At the PBEsol + Landauer transport level, the Co-decorated Σ13 [001](320) symmetrical tilt boundary in fcc copper (substitutional at Cu site, 1.45 solute atoms/nm²) (remark: the same calculation in r2SCAN missed its lab check on pure metals' clean boundaries; the solute hardly binds there; the solute's site lies off the boundary plane; the functionals differ widely on the added resistance; what a magnetic solute adds depends strongly on the functional; may not be converged) shows a spin-up RA product of 0.254 fΩ m² and a specific resistance of the spin-down channel of 0.720 fΩ m². At the LDA + Landauer transport level, Mn at the symmetric (10-13)[1-210] tilt GB in Ru (hcp) (substitutional at Ru site, 4.5 solute atoms/nm²) (remark: the same calculation in r2SCAN missed its lab check on pure metals' clean boundaries; the functionals differ widely on the added resistance; what a magnetic solute adds depends strongly on the functional; may not be converged) shows a spin-up RA product of 0.679 fΩ m² and a specific resistance of the spin-down channel of 0.765 fΩ m². At the LDA + Landauer transport level, the Mn-on-Ru substitutional defect at a CsCl-type RuAl Σ5 (310)[001] symmetric tilt CSL boundary (segregant areal density 1.18 nm^-2) (remark: the same calculation in r2SCAN missed its lab check on pure metals' clean boundaries; what a magnetic solute adds depends strongly on the functional; may not be converged) shows a spin-up RA product of 4.18 fΩ m² and a specific resistance of the spin-down channel of 4.15 fΩ m².